a freestanding (111)-oriented HfO2 thin film 5 cation layers thick, cut from the ferroelectric orthorhombic Pca2_1 phase (1 N on O sites at the positive face and as many added H⁺ at the negative face per 45 Å² cell, polar c axis) was studied in PBEsol on r²SCAN+rVV10 geometries (remark: not checked against measurements; sensitive to the arrangement of H), where its vacuum level at the polarization's positive face minus that at its negative face equals 0.38 eV.